compound & symmetry & case & method & net magnetic moment μ [μB per atom] \\
\hline
Fe$_{3}$Ni & No. 71 & in the Fe$_{3}$Pt lattice & mBEEF & 2.37 \\